1. KSrZn2F8 in I-4: r²SCAN E_form -2.81 eV per atom
2. Mn3Cr3Nb2O16 in P1, no. 1: r²SCAN+U E_form -2.24 eV per atom
3. CrZrO4 in P2/c, no. 13: r²SCAN+U E_form -2.89 eV per atom
4. K2CaZrSe4 in P2/m, no. 10: r²SCAN+rVV10 E_form -1.77 eV per atom